When the Sn_Bi defect (site 1 of 2) in parkerite-type Rh₃Bi₂S₂ (25% Sn substitution) is calculated with SCAN, the density of states within about 0.4 eV of the Fermi energy is 0.376 states/eV per atom. We ran GGA-PBE on the Sn_In defect in InAlPSb [No. 156] (sublattice concentration 1/9) (remark: doubtful) and found that its density of states within about 0.4 eV of the Fermi energy is 0.166 states/eV per atom.